the calcium platinum oxide CaPtO3 [#62] was studied in r2SCAN, where its formation energy from the elements equals -1.74 eV atom⁻¹.
the francium potassium americium fluoride Fr2KAmF6 [#225] was studied in r2SCAN, where its magnitude of m_s(Am) with SOC equals 5.19 μ_B and its total spin magnetic moment with spin-orbit coupling equals 5.83 μB per formula unit.
Tm-124 (Ba2TmCu4O8) was studied in r2SCAN, where its number of electrons in occupied 5p states per Ba atom equals 5.9, its mean energy of the filled barium 5p states measured from the Fermi level equals -11.40 eV, its number of electrons in occupied 5d states per Tm atom equals 1.2, its mean energy of the filled thulium 5d states measured from the Fermi level equals -3.93 eV, its number of electrons in occupied 3d states per Cu atom equals 9.2 and its mean energy of the filled copper 3d states measured from the Fermi level equals -2.88 eV.
Li3ScBr4Cl2 [#5] was studied in r2SCAN, where its distance to the convex hull equals 9 meV atom⁻¹, its cohesion energy equals 3.62 eV atom⁻¹ and its volumetric mass density equals 3.17 g/cm^3.